First-principles data

When orthorhombic ScRhPtAu (Pmmm) is calculated with r²SCAN, the resistivity at 300 K is 21.3 μΩ cm.